Calculated properties

RhGaGe₂ in No. 63 by r²SCAN => plasma frequency 3.64 eV, r.m.s. Fermi speed 6.50 ×10⁵ m/s, ρ0λ product 26.4 ×10⁻¹⁶ Ω m², minimum unscreened plasma frequency 2.49 eV, largest principal plasma frequency 4.36 eV, best-axis ρλ 21.1 ×10⁻¹⁶ Ω m²
SrCaInAl in No. 216 by r²SCAN => plasma frequency 5.40 eV, r.m.s. Fermi speed 8.15 ×10⁵ m/s, ρ0λ product 14.7 ×10⁻¹⁶ Ω m²
Li₂Rh in No. 191 by r²SCAN => plasma frequency 6.15 eV, r.m.s. Fermi speed 8.39 ×10⁵ m/s, ρ0λ product 11.9 ×10⁻¹⁶ Ω m², minimum unscreened plasma frequency 2.51 eV, largest principal plasma frequency 10.05 eV, best-axis ρλ 4.52 ×10⁻¹⁶ Ω m²
ZrIr₅Al₄ in No. 123 by r²SCAN => plasma frequency 5.12 eV, r.m.s. Fermi speed 8.21 ×10⁵ m/s, ρ0λ product 17.3 ×10⁻¹⁶ Ω m², minimum unscreened plasma frequency 4.73 eV, largest principal plasma frequency 5.30 eV, best-axis ρλ 16.1 ×10⁻¹⁶ Ω m²
MgTaRu₂ in No. 123 by r²SCAN => plasma frequency 5.22 eV, r.m.s. Fermi speed 5.66 ×10⁵ m/s, ρ0λ product 11.2 ×10⁻¹⁶ Ω m², minimum unscreened plasma frequency 4.32 eV, largest principal plasma frequency 5.62 eV, best-axis ρλ 10.3 ×10⁻¹⁶ Ω m²
RhPdSb in P4/nmm by r²SCAN => plasma frequency 3.35 eV, r.m.s. Fermi speed 6.91 ×10⁵ m/s, ρ0λ product 30.9 ×10⁻¹⁶ Ω m², minimum unscreened plasma frequency 2.72 eV, largest principal plasma frequency 3.62 eV, best-axis ρλ 27.3 ×10⁻¹⁶ Ω m²
ordered La₃Mg₁.₅Zn₀.₅ in No. 11 by r²SCAN => plasma frequency 1.57 eV, r.m.s. Fermi speed 1.74 ×10⁵ m/s, ρ0λ product 37.9 ×10⁻¹⁶ Ω m², minimum unscreened plasma frequency 1.34 eV, largest principal plasma frequency 1.88 eV, best-axis ρλ 27.7 ×10⁻¹⁶ Ω m²
Pt₃Cu₅ in No. 65 by r²SCAN => plasma frequency 5.98 eV, r.m.s. Fermi speed 6.37 ×10⁵ m/s, ρ0λ product 9.43 ×10⁻¹⁶ Ω m², minimum unscreened plasma frequency 5.66 eV, largest principal plasma frequency 6.50 eV, best-axis ρλ 8.15 ×10⁻¹⁶ Ω m²
SnV₂O₆ in No. 12 by r²SCAN => plasma frequency 1.68 eV, r.m.s. Fermi speed 2.69 ×10⁵ m/s, ρ0λ product 51.5 ×10⁻¹⁶ Ω m², minimum unscreened plasma frequency 0.56 eV, largest principal plasma frequency 2.76 eV, best-axis ρλ 19.8 ×10⁻¹⁶ Ω m²
YPdZn in Cmcm by r²SCAN => plasma frequency 4.67 eV, r.m.s. Fermi speed 5.62 ×10⁵ m/s, ρ0λ product 14.2 ×10⁻¹⁶ Ω m², minimum unscreened plasma frequency 4.03 eV, largest principal plasma frequency 5.60 eV, best-axis ρλ 11.3 ×10⁻¹⁶ Ω m²
WPt₉Zn₂ in No. 123 by r²SCAN => plasma frequency 3.48 eV, r.m.s. Fermi speed 3.39 ×10⁵ m/s, ρ0λ product 15.4 ×10⁻¹⁶ Ω m², minimum unscreened plasma frequency 2.54 eV, largest principal plasma frequency 3.87 eV, best-axis ρλ 12.6 ×10⁻¹⁶ Ω m²
NbCoIrZn in No. 216 by r²SCAN => plasma frequency 2.69 eV, r.m.s. Fermi speed 3.49 ×10⁵ m/s, ρ0λ product 25.0 ×10⁻¹⁶ Ω m²
La₄GaTeS₂ in No. 10 by r2SCAN+rVV10 => plasma frequency 2.65 eV, r.m.s. Fermi speed 3.82 ×10⁵ m/s, ρ0λ product 28.9 ×10⁻¹⁶ Ω m², minimum unscreened plasma frequency 2.37 eV, largest principal plasma frequency 3.04 eV, best-axis ρλ 23.4 ×10⁻¹⁶ Ω m²
BaPt₄Zn₉ in No. 140 by r²SCAN => plasma frequency 4.10 eV, r.m.s. Fermi speed 5.06 ×10⁵ m/s, ρ0λ product 16.1 ×10⁻¹⁶ Ω m², minimum unscreened plasma frequency 4.03 eV, largest principal plasma frequency 4.24 eV, best-axis ρλ 14.3 ×10⁻¹⁶ Ω m²
La₃Zn₄Sn₂ in No. 12 by r²SCAN => plasma frequency 2.05 eV, r.m.s. Fermi speed 3.13 ×10⁵ m/s, ρ0λ product 38.7 ×10⁻¹⁶ Ω m², minimum unscreened plasma frequency 1.50 eV, largest principal plasma frequency 2.45 eV, best-axis ρλ 27.9 ×10⁻¹⁶ Ω m²
Cu₃Al₂Se₆ in No. 122 by r²SCAN => plasma frequency 2.18 eV, r.m.s. Fermi speed 2.45 ×10⁵ m/s, ρ0λ product 28.5 ×10⁻¹⁶ Ω m², minimum unscreened plasma frequency 1.78 eV, largest principal plasma frequency 2.36 eV, best-axis ρλ 24.8 ×10⁻¹⁶ Ω m²